First-principles data

| Compound | Symmetry | Case | Method | Cell volume per atom [A^3/atom] |
|---|---|---|---|---|
| YAlCl6 | C2 | +2% biaxial strain in the (001) plane | HSE06+D3 | 28.0 |